Computed values

## gaseous Ru(tmm)(CO)3, 10 Pa in 100 Pa of N2, tmm: trimethylenemethane
unimolecular rate theory on ωB97M(2)//PBE0-D3(BJ) results
remark: the same calculation in ωB97M-V missed its lab check on main-group rates
log10(k_max / s⁻¹) for total one-step unimolecular decomposition at 100 °C, with k_max an upper bound: -8.3
log10(k_max / s⁻¹) for total one-step unimolecular decomposition at 200 °C, with k_max an upper bound: -2.6
log10(k_max / s⁻¹) for total one-step unimolecular decomposition at 300 °C, with k_max an upper bound: 1.1
log10(k_max / s⁻¹) for total one-step unimolecular decomposition at 400 °C, with k_max an upper bound: 3.6
temperature for an upper-limit total one-step unimolecular decomposition rate of 0.01 s⁻¹: 215 °C